Computed values

Formula	Symmetry	System	Functional	Remark	Result
ferroelectric orthorhombic hafnium oxide	-	substitutional silicon impurity at the hafnium site paired with a substitutional nitrogen impurity at the oxygen site, lowest-energy structure taken separately for each charge	DFT (r2SCAN)	not checked against measurements	lowest eigenvalue of the elastic dipole tensor in charge state +3, with the Fermi level at the VBM (positive for lattice expansion) -8.5 eV; second-largest principal value of the elastic dipole tensor Pij at q = +3 with the Fermi level at the valence band edge (positive sign for expansion) -0.3 eV; highest principal component of the elastic dipole tensor, P_max (charge state +3, Fermi level at the valence band maximum, positive for expansion of the host) 2.0 eV
4H-silicon carbide	P63mc, #186	oxygen interstitial paired with a substitutional arsenic impurity at the silicon site, lowest-energy structure taken separately for each charge	hybrid DFT (HSE06)	not checked against measurements	lowest eigenvalue of the elastic dipole tensor in charge state +1, with the Fermi level at the VBM (positive for lattice expansion) 7.0 eV; second-largest principal value of the elastic dipole tensor Pij at q = +1 with the Fermi level at the valence band edge (positive sign for expansion) 12.2 eV; highest principal component of the elastic dipole tensor, P_max (charge state +1, Fermi level at the valence band maximum, positive for expansion of the host) 31.9 eV
wurtzite GaN	P63mc	Rh on Ga's site, in its lowest form at each charge	DD-r²SCAN	not checked against measurements	lowest eigenvalue of the elastic dipole tensor in charge state +1, with the Fermi level at the VBM (positive for lattice expansion) -1.1 eV; second-largest principal value of the elastic dipole tensor Pij at q = +1 with the Fermi level at the valence band edge (positive sign for expansion) 3.5 eV; highest principal component of the elastic dipole tensor, P_max (charge state +1, Fermi level at the valence band maximum, positive for expansion of the host) 10.3 eV
monoclinic zirconia	-	oxygen vacancy paired with a substitutional fluorine impurity at the oxygen site, in the most stable geometry along its diffusion pathway	DFT-PBEsol	the pair may not be bound; a rival form or path lies close; not checked against measurements	lowest eigenvalue of the elastic dipole tensor in charge state +3, with the Fermi level at the VBM (positive for lattice expansion) -8.9 eV; second-largest principal value of the elastic dipole tensor Pij at q = +3 with the Fermi level at the valence band edge (positive sign for expansion) 1.8 eV; highest principal component of the elastic dipole tensor, P_max (charge state +3, Fermi level at the valence band maximum, positive for expansion of the host) 7.8 eV
beta-gallium oxide	C2/m, #12	substitutional magnesium impurity at the gallium site paired with a substitutional fluorine impurity at the oxygen site, lowest-energy structure taken separately for each charge	DD-r²SCAN	not checked against measurements	lowest eigenvalue of the elastic dipole tensor in charge state 0 (positive for lattice expansion) 3.1 eV; intermediate eigenvalue of the elastic dipole tensor in charge state 0 (positive for lattice expansion) 3.8 eV; elastic dipole tensor, max. principal value (q = 0, > 0 for expansion) 5.5 eV
silicon (Si)	-	substitutional rhodium atom, lowest-energy structure taken separately for each charge	hybrid DFT (HSE06)	the spin is unsure	lowest eigenvalue of the elastic dipole tensor in charge state -1, with the Fermi level at the VBM (positive for lattice expansion) -9.9 eV; second-largest principal value of the elastic dipole tensor Pij at q = -1 with the Fermi level at the valence band edge (positive sign for expansion) -8.3 eV; highest principal component of the elastic dipole tensor, P_max (charge state -1, Fermi level at the valence band maximum, positive for expansion of the host) 7.5 eV
beta-silicon nitride	-	substitutional titanium impurity at the silicon site, lowest-energy structure taken separately for each charge	DD-r²SCAN	the supercell may bias an open shell's anisotropy; not checked against measurements	lowest eigenvalue of the elastic dipole tensor in charge state -2, with the Fermi level at the VBM (positive for lattice expansion) 10.0 eV; second-largest principal value of the elastic dipole tensor Pij at q = -2 with the Fermi level at the valence band edge (positive sign for expansion) 24.6 eV; highest principal component of the elastic dipole tensor, P_max (charge state -2, Fermi level at the valence band maximum, positive for expansion of the host) 26.7 eV